[B3LYP-D4/C-PCM] the fourth transition state in the aqueous cleavage of the Si-N bond of SiF3-N(SiH3)2 (a cluster model of silicon nitride) by water (helped by F⁻), 3 further explicit waters, etchant at 1 mol/L, associative path; at this point: Si-F breaks and H transfer: d(Si–N) for the bond to the leaving group = 1.791 angstrom, imag. freq. (abs. value) = 230 cm⁻¹
[B3LYP-D4/C-PCM] first Si-N hydrolysis intermediate (silicon nitride cluster model Si(NH2)3-NH2, H2SO4-assisted, aqueous), 3 further explicit waters, etchant at 1 mol/L, its parts already together, associative path; at this point: adduct: d(Si–N) for the bond to the leaving group = 1.976 angstrom, interatomic distance between Si and O in the new bond = 1.828 angstrom, entering group–reaction centre–leaving group bond angle = 178 °
[B3LYP-D4/C-PCM] first transition state in the aqueous cleavage of the Si-N bond of Si(NH2)2F-NHSiH3 (a cluster model of silicon nitride) by F⁻, 3 further explicit waters, etchant at 1 mol/L, associative path; at this point: Si-O forms and H transfer: d(Si–N) for the bond to the leaving group = 1.740 angstrom, imag. freq. (abs. value) = 102 cm⁻¹, forming Si–O bond distance = 2.161 angstrom, forming bond–leaving group bond angle = 87 °
[B3LYP-D4/C-PCM] third TS of aqueous Si–N bond scission by H3PO4 in Si(NH2)3-NHSi(NH2)3 (a molecular model of silicon nitride), 3 further explicit waters, etchant at 1 mol/L, associative path; at this point: Si-N breaks: d(Si–N) for the bond to the leaving group = 2.667 angstrom, imag. freq. (abs. value) = 94 cm⁻¹
[ωB97X-D3(BJ)] gas-phase reaction Si(OCH3)3(CH2CH2CH3) + cyclo[NHSiH2NHSiH2] → Si(OCH3)2(CH2CH2CH3)(cyclo[NSiH2NHSiH2]) + CH3OH, second reactant: a molecular model of a silazane ring of two Si; surface modeled: silicon nitride: d(Si–N) of the new bond in the first product = 1.70 angstrom, Mayer bond order (MBO) of the newly formed Si–N bond in the first product = 1.13, Si Hirshfeld charge (reaction site, first product) = 0.50 e, r(H–O) for the bond formed in the second product = 0.96 angstrom, Mayer bond order between the newly bonded H and O atoms in the second product = 0.98
[B3LYP-D4/C-PCM] the first transition state in the aqueous cleavage of the Si-N bond of Si(NHSiH3)2(NH2)-NHSiH3 (a cluster model of silicon nitride) by water (helped by H3PO4), 3 further explicit waters, etchant at 1 mol/L, associative path; at this point: Si-O forms: d(Si–N) for the bond to the leaving group = 1.712 angstrom, imag. freq. (abs. value) = 90 cm⁻¹, forming Si–O bond distance = 2.317 angstrom, forming bond–leaving group bond angle = 86 °
[ωB97X-D3(BJ)] transition state of the gas-phase reaction Si(CH3)3(NHSi(CH3)3) + Si(OH)(OSiH3)3 → Si(OH)(CH3)3 + Si(CH3)3(NHSi(OSiH3)3), singlet path; second reactant: a molecular model of a lone silanol; surface modeled: silica: forming Si–N bond length = 1.80 angstrom, forming-bond Si-N Mayer BO = 0.89
[PBE0-D3(BJ)] gaseous Si(NHMe)4: Si-N bond length (central atom to ligand) = 1.717 angstrom, q(Si) of the central atom, IAO = 1.51 e, Q_Bader of the central Si = 3.16 e
[B3LYP-D4/C-PCM] the third intermediate in the aqueous cleavage of the Si-N bond of Si(NH2)2F-NHSiH3 (a cluster model of silicon nitride) by NH3, 3 further explicit waters, etchant at 1 mol/L, associative path; at this point: adduct: d(Si–N) for the bond to the leaving group = 1.820 angstrom, interatomic distance between Si and O in the new bond = 1.751 angstrom, entering group–reaction centre–leaving group bond angle = 89 °
[ωB97X-D3(BJ)] reactant complex of the gas-phase reaction Si(CH3)2(N(CH3)2)2 + cyclo[OSiH2OSiH2] → Si(CH3)2(N(CH3)2)(OSiH2OSiH2N(CH3)2), singlet; second reactant: a molecular model of a siloxane ring of two Si; surface modeled: silica: Si–N separation for the bond created by the reaction = 2.10 angstrom, bond order (Mayer) of the Si–N bond formed on going from reactants to products = 0.50
[B3LYP-D4/C-PCM] the second intermediate in the aqueous cleavage of the Si-N bond of Si(SiH3)(NH2)2-NHSiH3 (a cluster model of silicon-rich nitride) by water, 3 further explicit waters, in pure water, associative path; at this point: adduct: d(Si–N) for the bond to the leaving group = 2.018 angstrom, interatomic distance between Si and O in the new bond = 1.646 angstrom, entering group–reaction centre–leaving group bond angle = 94 °
[B3LYP-D4/C-PCM] second intermediate in the aqueous cleavage of the Si-N bond of Si(NHSiH3)(NH2)2-NH2 (a cluster model of silicon nitride) by acid hydrolysis with H3O⁺, 3 further explicit waters, etchant at 1 mol/L, associative path; at this point: adduct: d(Si–N) for the bond to the leaving group = 2.061 angstrom, interatomic distance between Si and O in the new bond = 1.756 angstrom, entering group–reaction centre–leaving group bond angle = 176 °
[B3LYP-D4/C-PCM] intermediate minimum along the reaction coordinate for Si–N scission by HF in the water-solvated SiCN model cluster Si(OH)3-N(CH3)2, 3 further explicit waters, etchant at 1 mol/L, associative path; at this point: adduct: d(Si–N) for the bond to the leaving group = 1.973 angstrom, interatomic distance between Si and F in the new bond = 1.717 angstrom, entering group–reaction centre–leaving group bond angle = 180 °
[B3LYP-D4/C-PCM] first transition state for Si-N bond breaking in silicon nitride wet etching (cluster model Si(NH2)2(OH)-NHSiH3, aqueous, H2O attack assisted by H2SO4), 3 further explicit waters, etchant at 1 mol/L, its parts already together, associative path; at this point: Si-O forms: d(Si–N) for the bond to the leaving group = 1.682 angstrom, imag. freq. (abs. value) = 90 cm⁻¹, forming Si–O bond distance = 2.477 angstrom, forming bond–leaving group bond angle = 84 °
[B3LYP-D4/C-PCM] the third transition state in the aqueous cleavage of the Si-N bond of Si(NH2)2F-NHSiH3 (a cluster model of silicon nitride) by water (helped by HF), 3 further explicit waters, etchant at 1 mol/L, associative path; at this point: 2 H transfers: d(Si–N) for the bond to the leaving group = 1.723 angstrom, imag. freq. (abs. value) = 778 cm⁻¹
[ωB97X-D3(BJ)] gas-phase reaction Si(CH3)2(N(CH3)2)2 + cyclo[OSiH2OSiH2OSiH2] → Si(CH3)2(N(CH3)2)(OSiH2OSiH2OSiH2N(CH3)2), second reactant: a molecular model of a siloxane ring of three Si; surface modeled: silica: length of the reacting Si–N bond in the first reactant = 1.73 angstrom, MBO of the reacting Si–N bond in reactant 1 = 1.09, q_Hirshfeld(Si) in the first reactant = 0.43 e, internuclear distance of the reacting Si–O bond in the second reactant = 1.64 angstrom, Mayer bond order of the reacting Si-O bond in the second reactant = 1.11, Hirshfeld charge of the reacting Si atom in the second reactant = 0.51 e
[B3LYP-D4/C-PCM] the second intermediate in the aqueous cleavage of the Si-N bond of Si(NH2)2(OH)-NHSiH3 (a cluster model of silicon nitride) by water (helped by H2SO4), 3 further explicit waters, etchant at 1 mol/L, its parts already together, associative path; at this point: adduct: d(Si–N) for the bond to the leaving group = 1.722 angstrom
[B3LYP-D4/C-PCM] second intermediate in the aqueous cleavage of the Si-N bond of Si(OH)2-NH in the ring Si(OH)2NH(SiH2NH) (a cluster model of silicon nitride) by acid hydrolysis with H3O⁺, 3 further explicit waters, etchant at 1 mol/L, associative path; at this point: adduct: d(Si–N) for the bond to the leaving group = 2.063 angstrom
[B3LYP-D4/C-PCM] the third transition state in the aqueous cleavage of the Si-N bond of Si(NHSiH3)2(OH)-NHSiH3 (a cluster model of silicon nitride) by water (helped by F⁻), 3 further explicit waters, etchant at 1 mol/L, associative path; at this point: Si-N breaks: d(Si–N) for the bond to the leaving group = 2.431 angstrom, imag. freq. (abs. value) = 100 cm⁻¹
[B3LYP-D4/C-PCM] second intermediate for Si-N bond breaking in silicon nitride wet etching (cluster model Si(NHSiH3)(OH)2-NHSiH3, aqueous, H2O attack assisted by H3PO4), 3 further explicit waters, etchant at 1 mol/L, associative path; at this point: adduct: d(Si–N) for the bond to the leaving group = 2.047 angstrom
[B3LYP-D4/C-PCM] second transition state in the aqueous cleavage of the Si-N bond of Si(OSi(OH)3)(OH)2-NHSiH3 (a cluster model of nitride with silica on it) by HF with H3O⁺, 3 further explicit waters, etchant at 1 mol/L, its parts already together, associative path; at this point: Si-N breaks: d(Si–N) for the bond to the leaving group = 2.476 angstrom, imag. freq. (abs. value) = 156 cm⁻¹
[ωB97X-D3(BJ)] gas-phase reaction Si(CH3)3(N(CH3)2) + Si(NH2)4 → Si(CH3)3(NHSi(NH2)3) + HN(CH3)2, second reactant: a molecular model of an amino group; surface modeled: silicon nitride: length of the reacting Si–N bond in the first reactant = 1.74 angstrom, MBO of the reacting Si–N bond in reactant 1 = 1.07, q_Hirshfeld(Si) in the first reactant = 0.41 e, internuclear distance of the reacting H–N bond in the second reactant = 1.01 angstrom, Mayer bond order of the reacting H-N bond in the second reactant = 0.95
[ωB97X-D3(BJ)] transition state of the gas-phase reaction Si(CH3)3(N(CH3)2) + Si(OCH3)(OSiH3)3 → Si(CH3)3(OCH3) + Si(OSiH3)3(N(CH3)2), singlet path; second reactant: a molecular model of a methoxy group; surface modeled: silica: breaking Si–N bond length = 2.04 angstrom, Mayer bond order for the Si-N bond being cleaved = 0.61, breaking Si–O bond length = 1.85 angstrom, Mayer bond order for the Si-O bond being cleaved = 0.69, forming Si–O bond length = 1.88 angstrom, forming-bond Si-O Mayer BO = 0.61
[B3LYP-D4/C-PCM] first intermediate formed when H2PO4⁻ cleaves the Si-N bond of Si(NHSiH3)2F-NHSiH3 (a silicon nitride model cluster) in water, 3 further explicit waters, etchant at 1 mol/L, associative path; at this point: adduct: d(Si–N) for the bond to the leaving group = 1.757 angstrom, interatomic distance between Si and O in the new bond = 1.856 angstrom, entering group–reaction centre–leaving group bond angle = 90 °
[B3LYP-D4/C-PCM] first transition state in the aqueous cleavage of the Si-N bond of Si(NH2)3-NH2 (a cluster model of silicon nitride) by H3PO4 with H3O⁺, 3 further explicit waters, etchant at 1 mol/L, its parts already together, associative path; at this point: Si-O forms: d(Si–N) for the bond to the leaving group = 1.885 angstrom, imag. freq. (abs. value) = 155 cm⁻¹, forming Si–O bond distance = 2.325 angstrom, forming bond–leaving group bond angle = 161 °
[B3LYP-D4/C-PCM] fourth intermediate in the aqueous cleavage of the Si-N bond of Si(NH2)3-NHSiH3 (a cluster model of silicon nitride) by H3PO4, 3 further explicit waters, etchant at 1 mol/L, associative path; at this point: adduct: d(Si–N) for the bond to the leaving group = 1.993 angstrom, interatomic distance between Si and O in the new bond = 1.671 angstrom, entering group–reaction centre–leaving group bond angle = 87 °
[B3LYP-D4/C-PCM] intermediate 2 of the Si(NH2)2F-NHSiH3 + H2SO4 reaction (Si–N cleavage, aqueous, silicon nitride cluster model), 3 further explicit waters, etchant at 1 mol/L, its parts already together, associative path; at this point: adduct: d(Si–N) for the bond to the leaving group = 1.694 angstrom, interatomic distance between Si and O in the new bond = 1.812 angstrom, entering group–reaction centre–leaving group bond angle = 92 °
[B3LYP-D4/C-PCM] second intermediate in the aqueous cleavage of the Si-N bond of Si(NH2)2F-NHSiH3 (a cluster model of silicon nitride) by HO2⁻ (keeping its O-O bond), 3 further explicit waters, etchant at 1 mol/L, associative path; at this point: adduct: d(Si–N) for the bond to the leaving group = 2.026 angstrom, interatomic distance between Si and O in the new bond = 1.709 angstrom, entering group–reaction centre–leaving group bond angle = 88 °
[B3LYP-D4/C-PCM] fourth transition state in the aqueous cleavage of the Si-N bond of SiF3-N(SiH3)2 (a cluster model of silicon nitride) by HF with acetic acid, 3 further explicit waters, etchant at 1 mol/L, its parts already together, associative path; at this point: H transfer: d(Si–N) for the bond to the leaving group = 2.003 angstrom, imag. freq. (abs. value) = 444 cm⁻¹
[B3LYP-D4/C-PCM] fifth transition state in the aqueous cleavage of the Si-N bond of Si(NH2)3-NHSi(OH)3 (a cluster model of silicon nitride) by acid hydrolysis with H3O⁺, 3 further explicit waters, etchant at 1 mol/L, associative path; at this point: H transfer: d(Si–N) for the bond to the leaving group = 1.957 angstrom, imag. freq. (abs. value) = 943 cm⁻¹
[B3LYP-D4/C-PCM] intermediate in the aqueous cleavage of the Si-N bond of Si(OH)3-NH2 (a cluster model of silicon nitride) by F⁻ with NH4⁺, 3 further explicit waters, etchant at 1 mol/L, its parts already together, associative path; at this point: adduct: d(Si–N) for the bond to the leaving group = 1.963 angstrom, interatomic distance between Si and F in the new bond = 1.706 angstrom, entering group–reaction centre–leaving group bond angle = 178 °
[B3LYP-D4/C-PCM] intermediate in the aqueous cleavage of the Si-N bond of Si(OSi(OH)3)(OH)2-NHSiH3 (a cluster model of nitride with silica on it) by HF with H3O⁺, 3 further explicit waters, etchant at 1 mol/L, its parts already together, associative path; at this point: adduct: d(Si–N) for the bond to the leaving group = 1.965 angstrom, interatomic distance between Si and F in the new bond = 1.719 angstrom, entering group–reaction centre–leaving group bond angle = 177 °